Calculated properties

Task: estimate the r2SCAN result for SrRuSi (strontium ruthenium silicide) (space group P4/nmm, no. 129).
Answer: enthalpy of formation -0.65 eV atom⁻¹

Q: What does PBEsol give for CsRb5Te3 (cesium rubidium telluride) (space group Pnma, no. 62)?
A: The enthalpy of formation is -0.96 eV atom⁻¹.

Q: What does r2SCAN+rVV10 give for BiRhRuO6 (bismuth rhodium ruthenium oxide) (space group Pc, no. 7)?
A: The enthalpy of formation is -1.16 eV atom⁻¹.

Task: estimate the r2SCAN result for ScAlTiO5 (scandium aluminum titanium oxide) (space group Pbca, no. 61).
Answer: enthalpy of formation -3.46 eV atom⁻¹

Q: What does r2SCAN give for MnRuCu3As (manganese ruthenium copper arsenide) (space group P4/nmm, no. 129)?
A: The enthalpy of formation is -0.04 eV atom⁻¹.

Task: estimate the r2SCAN result for Ca2InSn2 (space group P4/mnc).
Answer: enthalpy of formation -0.60 eV atom⁻¹

Task: estimate the r2SCAN+rVV10 result for GaAl2MoTe6 (space group C2).
Answer: enthalpy of formation -0.36 eV atom⁻¹

Q: What does r2SCAN give for In7Si2 (indium silicide) (space group P21/c, no. 14)?
A: The enthalpy of formation is 0.01 eV atom⁻¹.

Q: What does r2SCAN+rVV10 give for ThTe2 (thorium telluride) (space group Immm, no. 71)?
A: The enthalpy of formation is -1.41 eV atom⁻¹.

Q: What does r2SCAN give for TbMoFe11 intermetallic (space group Imm2, no. 44)?
A: The enthalpy of formation is 0.05 eV atom⁻¹.

Task: estimate the r2SCAN+U result for Ni2FeF7 (nickel iron fluoride) (space group P21/c, no. 14).
Answer: enthalpy of formation -2.43 eV atom⁻¹

Q: What does r2SCAN give for MgTa2O4 (magnesium tantalum oxide) (space group Pnnm, no. 58) (nonmagnetic calculation)?
A: The enthalpy of formation is -2.72 eV atom⁻¹.

Q: What does r2SCAN give for Au2ScRuO6 (gold scandium ruthenium oxide) (space group P2/m, no. 10)?
A: The enthalpy of formation is -1.32 eV atom⁻¹.

Task: estimate the r2SCAN result for V2Pd4Au intermetallic (space group C2/m, no. 12).
Answer: enthalpy of formation -0.27 eV atom⁻¹

Task: estimate the r2SCAN+U result for Li12MnO7 (lithium manganese oxide) (space group R-3m, no. 166).
Answer: enthalpy of formation -2.02 eV atom⁻¹

Task: estimate the r2SCAN result for NaMgScWO6 (space group P21, no. 4).
Answer: enthalpy of formation -2.86 eV atom⁻¹

Task: estimate the r2SCAN+rVV10 result for La3NbS5 (lanthanum niobium sulfide) (space group Pnma, no. 62).
Answer: enthalpy of formation -2.14 eV atom⁻¹

Task: estimate the r2SCAN result for Hf2Ti3Fe6Co2Sn3 (space group R-3m, no. 166).
Answer: enthalpy of formation -0.17 eV atom⁻¹

Task: estimate the r2SCAN+rVV10 result for Cu4OI2 (space group P-42m, no. 111).
Answer: enthalpy of formation -0.21 eV atom⁻¹

Task: estimate the r2SCAN result for Mn2Co4Ga (space group R-3m).
Answer: enthalpy of formation -0.18 eV atom⁻¹

Task: estimate the r2SCAN+rVV10 result for V2MnBiPo2 (space group P-3m1, no. 164).
Answer: enthalpy of formation -0.17 eV atom⁻¹

Task: estimate the r2SCAN+U result for Ni2AlO4 (nickel aluminum oxide) (space group Fd-3m, no. 227).
Answer: enthalpy of formation -1.88 eV atom⁻¹

Task: estimate the r2SCAN result for LuAl3O6 (lutetium aluminum oxide) (space group Pbca, no. 61).
Answer: enthalpy of formation -3.40 eV atom⁻¹

Task: estimate the r2SCAN+rVV10 result for NiScAlS4 (nickel scandium aluminum sulfide) (space group Cm, no. 8).
Answer: enthalpy of formation -1.31 eV atom⁻¹

Task: estimate the r2SCAN result for MoFe intermetallic (space group R-3m, no. 166).
Answer: enthalpy of formation 0.14 eV atom⁻¹

Task: estimate the r2SCAN+rVV10 result for Cr2Al intermetallic (space group P-3m1, no. 164).
Answer: enthalpy of formation -0.15 eV atom⁻¹
When Cr2Al (C11, I4/mmm) is measured, the formation enthalpy is -32.7 kJ/mol.

Task: estimate the r2SCAN+rVV10 result for ZnRh2SiS6 (space group P41212, no. 92).
Answer: enthalpy of formation -0.75 eV atom⁻¹

Task: estimate the r2SCAN+rVV10 result for Mg3SnP2Se2 (space group P-4m2, no. 115).
Answer: enthalpy of formation -0.92 eV atom⁻¹

Task: estimate the r2SCAN+U+rVV10 result for ZnNiSb2O5 (space group P-1, no. 2).
Answer: enthalpy of formation -1.33 eV atom⁻¹

Q: What does r2SCAN+rVV10 give for FeHfZrS5 (space group P2/c)?
A: The enthalpy of formation is -1.48 eV atom⁻¹.

Q: What does r2SCAN+rVV10 give for BiNbO5 (bismuth niobium oxide) (space group P2, no. 3)?
A: The enthalpy of formation is -1.99 eV atom⁻¹.

Task: estimate the r2SCAN result for Hf6Ge (hafnium germanide) (space group Cm, no. 8) (nonmagnetic calculation).
Answer: enthalpy of formation -0.21 eV atom⁻¹